Calculated properties

Q: What does TASK on r²SCAN geometries give for monoclinic β-Ga$_2$O$_3$ (C2/m) with 8.33% of the Ga atoms replaced by Mo (3.2×10²¹ cm⁻³) (periodically repeated neutral dopants, site with 6 O neighbors, r2SCAN lattice constants of the pristine host, no SOC) (remark: not checked against measurements)?
A: The mean energy of the majority-spin Mo d level in the conduction band (above the valence band edge) is 6.90 eV, the bottom of the majority-spin Mo d level in the conduction band (above the valence band edge) is 6.18 eV, the top of the majority-spin Mo d level in the conduction band (above the valence band edge) is 7.72 eV, the filling of the majority-spin Mo d level in the conduction band is 0.0 % and the share on Mo of the majority-spin Mo d level in the conduction band is 53 %.